Simulation summary

## gaseous InH2(OEt), name: ethoxodihydridoindium
binary-encounter-Bethe (BEB) theory on Hartree-Fock orbitals with an ωB97M-V threshold results
remark: not checked against measurements
total EI cross section (10 eV): 0.0577 Å²
total EI cross section (12 eV): 0.407 Å²
total EI cross section (15 eV): 1.49 Å²

## gaseous RuH2, name: ruthenium dihydride
binary-encounter-Bethe (BEB) theory on Hartree-Fock orbitals with an ωB97M-V threshold results
remark: not checked against measurements
total EI cross section (10 eV): 0.349 Å²
total EI cross section (12 eV): 0.919 Å²
total EI cross section (15 eV): 2.26 Å²